We ran PBEsol on Sr2MgNbO6 (space group C2/m) (+3% biaxial strain in the (001) plane) and found that its average DOS within approximately ±0.2 eV of the Fermi level is 0.737 states/eV per atom, its E(ε) − E(0) is 15.46 meV per atom and its mean in-plane stress (negative in compression) is 6.545 GPa.
We ran r2SCAN on tetragonal ZnRu$_5$Hf$_4$ (space group P4/mmm) (pressurized to 10 GPa) and found that its average DOS within approximately ±0.2 eV of the Fermi level is 0.310 states/eV per atom.
We ran r2SCAN on cubic Co$_4$IrZr (space group F-43m) (+0.5% axial strain in the [001] direction) and found that its average DOS within approximately ±0.2 eV of the Fermi level is 0.825 states/eV per atom, its spin polarisation near the Fermi level is -44.20 %, its highest spin moment of any atom is 1.868 Bohr magnetons, its orbital magnetic moment of the most magnetic element is 0.067 Bohr magnetons, its E(ε) − E(0) is 0.234 meV per atom and its stress along the uniaxial loading direction (positive for tension) is 1.043 GPa.
When cubic TiCuSrH$_6$ (space group F-43m) is calculated with AM05, the average DOS within approximately ±0.2 eV of the Fermi level is 0.829 states/eV per atom, the spin polarisation near the Fermi level is 85.50 % and the highest spin moment of any atom is 0.842 Bohr magnetons.
We ran r2SCAN on PtNiCu3Al5 (space group P4mm) and found that its average DOS within approximately ±0.2 eV of the Fermi level is 0.217 states/eV per atom, its shear modulus (VRH average) is 59.25 GPa, its isotropic Young's modulus in the Voigt–Reuss–Hill (VRH) scheme is 157.6 GPa, its single-crystal elastic constant C11 is 189.2 GPa, its single-crystal elastic constant C12 is 121.1 GPa and its single-crystal elastic constant C13 is 146.3 GPa.
When hexagonal GeSe (space group P6$_3$/mmc) (-1.2% equibiaxial strain in (10-10)) is calculated with LDA, the average DOS within approximately ±0.2 eV of the Fermi level is 0.247 states/eV per atom, the average Fermi velocity is 5.180 10⁵ m/s, the E(ε) − E(0) is 2.189 meV per atom and the mean in-plane stress (negative in compression) is -1.419 GPa.
When rhombohedral Sn$_4$CuNi$_2$ (space group R-3m) is calculated with PBEsol, the average DOS within approximately ±0.2 eV of the Fermi level is 0.357 states/eV per atom.
We ran OFR2 on rhombohedral MoNbS$_4$ (space group R3m) (pressurized to 1.5 GPa) and found that its average DOS within approximately ±0.2 eV of the Fermi level is 0.451 states/eV per atom.
We ran PBEsol on rhombohedral GaCo$_2$La$_2$ (space group R-3m) and found that its average DOS within approximately ±0.2 eV of the Fermi level is 1.275 states/eV per atom, its single-crystal elastic constant C11 is 51.21 GPa, its single-crystal elastic constant C12 is 17.24 GPa, its single-crystal elastic constant C13 is 5.82 GPa, its single-crystal elastic constant C33 is 24.74 GPa and its single-crystal elastic constant C44 is -9.06 GPa.
When rhombohedral Ni$_2$TiSi$_3$ (space group R3m) (pressurized to 3 GPa) is calculated with HLE17, the average DOS within approximately ±0.2 eV of the Fermi level is 0.356 states/eV per atom.
When TaNi7 (space group Fm-3m) (+1.5% uniaxial strain along [110]) is calculated with PBEsol, the average DOS within approximately ±0.2 eV of the Fermi level is 1.311 states/eV per atom, the E(ε) − E(0) is 1.860 meV per atom and the stress along the uniaxial loading direction (positive for tension) is 3.552 GPa.
We ran HISS on orthorhombic GaCu$_2$YCa (space group Imm2) (at the lattice parameters of CaYIr$_2$Ga) and found that its average DOS within approximately ±0.2 eV of the Fermi level is 0.475 states/eV per atom.
When layered perovskite MoSr$_2$O$_4$ (space group I4/mmm) (+3.6% shear, axes [110] and [001]) is calculated with HSE06 (remark: doubtful: the cells may be in different spin or electronic states, so their differences needn't come from the stated change), the average DOS within approximately ±0.2 eV of the Fermi level is 0.156 states/eV per atom.
We ran r2SCAN on tetragonal Pd$_2$YGe$_2$ (space group P4/nmm) and found that its average DOS within approximately ±0.2 eV of the Fermi level is 0.470 states/eV per atom.
We ran HSE06 on rhombohedral PtPu (space group R-3m) (remark: not the ground state) and found that its average DOS within approximately ±0.2 eV of the Fermi level is 0.575 states/eV per atom, its spin polarisation near the Fermi level is 6.49 % and its highest spin moment of any atom is 4.686 Bohr magnetons.
When tetragonal V$_2$TaGe$_2$ (space group P4/mbm) (+1% axial strain in the [100] direction) is calculated with PBEsol, the average DOS within approximately ±0.2 eV of the Fermi level is 0.815 states/eV per atom, the E(ε) − E(0) is -1.146 meV per atom and the stress along the uniaxial loading direction (positive for tension) is -0.119 GPa.
We ran r2SCAN on tetragonal Ga$_2$AgPt$_3$ (space group P4/mmm) and found that its average DOS within approximately ±0.2 eV of the Fermi level is 0.337 states/eV per atom.
When tetragonal Al$_3$NiRu$_2$ (space group P4/mmm) (-0.8% axial strain in the [001] direction) is calculated with vdW-DF2, the average DOS within approximately ±0.2 eV of the Fermi level is 0.547 states/eV per atom.
When tetragonal CrCs$_2$ClBr$_5$ (space group I4mm) (-2.4% equibiaxial strain in (001)) is calculated with AM05, the average DOS within approximately ±0.2 eV of the Fermi level is 0.836 states/eV per atom, the spin polarisation near the Fermi level is 74.50 % and the highest spin moment of any atom is 2.474 Bohr magnetons.
We ran SCAN+rVV10 on monoclinic HgCuF$_5$ (space group C2/m) and found that its average DOS within approximately ±0.2 eV of the Fermi level is 0.206 states/eV per atom, its spin polarisation near the Fermi level is 28.80 % and its highest spin moment of any atom is 1.161 Bohr magnetons.
When orthorhombic Al$_3$Ni$_2$CoZr$_2$Hf (space group Amm2) (-1% equibiaxial strain in (001)) is calculated with PBEsol, the average DOS within approximately ±0.2 eV of the Fermi level is 0.678 states/eV per atom, the E(ε) − E(0) is 2.161 meV per atom and the mean in-plane stress (negative in compression) is -2.254 GPa.
When orthorhombic Ag$_5$Mn (space group Cmmm) is calculated with r2SCAN+rVV10, the average DOS within approximately ±0.2 eV of the Fermi level is 0.321 states/eV per atom, the spin polarisation near the Fermi level is -17.20 % and the highest spin moment of any atom is 4.467 Bohr magnetons.
We ran r2SCAN on trigonal W$_2$NiCoP$_4$ (space group P-3m1) and found that its average DOS within approximately ±0.2 eV of the Fermi level is 0.310 states/eV per atom.
We ran PBEsol on trigonal In$_2$PdAu (space group P3m1) and found that its average DOS within approximately ±0.2 eV of the Fermi level is 0.399 states/eV per atom.